Simulation summary

TiNbSe3 (P6322)
functional: vdW-DF3-opt2
largest atomic moment: 0.10 μB
magnetisation: 0.01 T
size of the spin polarisation at Fermi level: 50 %

RuScFeO5 (P-1)
functional: r2SCAN+U
largest atomic moment: 3.75 μB
magnetisation: 0.00 T
lead of parallel spins over the best other order: -128 meV per magnetic atom

VY2Te5 (P-1)
functional: r2SCAN+rVV10
remark: the magnetic order is undecided
largest atomic moment: 2.05 μB
magnetisation: 0.10 T
size of the spin polarisation at Fermi level: 38 %

AgInO(AsO4) (P-1)
functional: r2SCAN+rVV10
largest atomic moment: 0.44 μB
magnetisation: 0.00 T
lead of parallel spins over the best other order: -8 meV per magnetic atom